Computed values

formula & symmetry & functional & ΔH$_{f}$ [eV atom⁻¹] \\
\hline
Ba4Hf3Se10 & I4/mmm & r2SCAN meta-GGA & -1.9 \\
orthorhombic InGa$_{3}$AsP$_{3}$ & #38 & PET-OMat-S (machine-learned potential) & -0.3 \\
hexagonal LiNbTe$_{2}$ & #194 & HSE06 hybrid DFT & -0.8 \\
rhombohedral Sc$_{2}$InO & #166 & RPA@r²SCAN & -1.7 \\